Calculated properties

crystal	space group	case	method	remark	result
Pr3GaSe2	C2/m	-	hybrid DFT (HSE06)	4f levels left out	calculated band gap 0.00 eV
BaPb2Bi2	I4/mmm	(001) surface	r²SCAN+rVV10	-	work function 3.72 eV
Cs2NdP5O15	Cc, #9	-	DFT (r2SCAN)	-	energy of formation -2.60 eV/atom
AgFeMo2O8	P2/c, #13	-	r²SCAN+U, with HSE06's ε∞	-	static permittivity 17.1
NiRu3	P63/mmc, #194	(20-21) surface plane, NM calculation	DFT (r2SCAN)	-	surface energy 2.78 J/m2
NaSbTe2	R-3m, #166	(10-14) surface plane	r²SCAN+rVV10	-	ionization energy 4.70 eV
Cs3LaSb2O6	P-3m1, #164	-	r²SCAN+rVV10	-	energy of formation -2.18 eV/atom
Bi2Te	P-3m1, #164	-	HSE06+D3	-	net moment 0.00 μB/atom
AsN9	P21/c, #14	-	DFT (r2SCAN)	-	density 2.26 g/cm³; energy above competing phases 698 meV/atom; cohesive energy 3.91 eV/atom
Ga8SbAs7	F-43m, #216	-	r²SCAN+rVV10	-	bulk modulus 72 GPa
Li8Fe4O11	P1, #1	-	r²SCAN+U+rVV10	-	net moment 0.00 μB/atom
pseudobrookite ferric titanate	-	-	Boltzmann equation in r²SCAN	-	share of the lattice thermal conductivity that is tunnelling between modes at 300 K by the Boltzmann equation in r2SCAN 9.62 %; mean width of the phonons, as a share of their frequency, at 300 K by the Boltzmann equation in r2SCAN 3.72 %